Computed values

With py-sc-fermi, on r2SCAN's energies with HSE06's band edges, we obtain for Zn₂Al₂S₅ (P2₁, no. 4) (remark: or more) an E_F − E_V at 700 K of 1.67 eV.